Simulation summary

According to r2SCAN, TiSi2 (space group Cmcm) (C49 structure, axes a < c < b, in shear on (001) along [100], other stresses relaxed) has a distance between the Si-Si neighbours that the load stretches most (at 0% shear strain) of 2.507 Å, a distance between the Si-Si neighbours that the load stretches most (at 1.4% shear strain) of 2.525 Å, a distance between the Si-Si neighbours that the load stretches most (at 3.5% shear strain) of 2.554 Å, a distance between the Si-Si neighbours that the load stretches most (at 7% shear strain) of 2.606 Å, a distance between the Si-Si neighbours that the load stretches most (at 10.5% shear strain) of 2.663 Å and a distance between the Si-Si neighbours that the load stretches most (at 14% shear strain) of 2.725 Å.
According to r2SCAN, the (101)[010] symmetric tilt grain boundary in C11b MoSi2 (pulled along its normal at 0 K with the lateral lattice held, 30-site bicrystal 3.2 Å across at its narrowest with boundaries 15 Å apart, 450 eV cutoff, strain counted from the clean bicrystal's length) has a distance between the Si-Si neighbours that the load stretches most (at the highest stress) of 3.67 Å, a radius of the largest void, to the nearest nucleus (at the highest stress) of 2.2 Å and a largest lateral slip between neighbouring atoms (at the highest stress) of 0.1 Å.
At the r2SCAN level, ZrSi2 (space group Cmcm) (C49 structure, axes c < a < b, in tension along [100], other stresses relaxed) shows a distance between the Si-Si neighbours that the load stretches most (at 0% tensile strain) of 2.600 Å, a distance between the Si-Si neighbours that the load stretches most (at 1% tensile strain) of 2.610 Å, a distance between the Si-Si neighbours that the load stretches most (at 2.5% tensile strain) of 2.626 Å, a distance between the Si-Si neighbours that the load stretches most (at 5% tensile strain) of 2.653 Å and a distance between the Si-Si neighbours that the load stretches most (at 7.5% tensile strain) of 2.679 Å.
At the r2SCAN level, hexagonal tantalum disilicide (space group P6<sub>2</sub>22, No. 180) (C40-type, [0001] tensile loading, transverse and shear stresses relaxed) shows a distance between the Si-Si neighbours that the load stretches most (at 0% tensile strain) of 2.547 Å, a distance between the Si-Si neighbours that the load stretches most (at 1% tensile strain) of 2.566 Å, a distance between the Si-Si neighbours that the load stretches most (at 2.5% tensile strain) of 2.595 Å, a distance between the Si-Si neighbours that the load stretches most (at 5% tensile strain) of 2.643 Å, a distance between the Si-Si neighbours that the load stretches most (at 7.5% tensile strain) of 2.690 Å and a distance between the Si-Si neighbours that the load stretches most (at 10% tensile strain) of 2.738 Å.